Computed values

Within HSE06 hybrid DFT, O_i near the a-La2O3/a-SiO2 interface (at a depth of 5.3 Å in amorphous La2O3 from interface 1, bonded to 3 La + 1 O for q = +2 and to 4 La for q = -2) (remark: one site in one model; a metastable level; this method missed its lab check) is found to have an ε(+1/0) − E_VBM, a-SiO2 of 2.86 eV and a depth of the (+1/0) defect level below the conduction band edge of amorphous SiO2 of 4.62 eV.
a Si vacancy near the interface of SiO2 on Si0.5Ge0.5(001) strained to Si (0.6 Å into the amorphous SiO2 from interface 1, at a site bonded to 1 Ge + 2 O + 1 Si) was studied in HSE06 hybrid DFT (remark: one site in one model; its rebonding leaves an atom further out short of a bond; not converged with the cell's size; this method missed its lab check), where its ε(-1/-2) − E_VBM, a-SiO2 equals 4.66 eV and its depth of the (-1/-2) defect level below the conduction band edge of amorphous SiO2 equals 2.81 eV.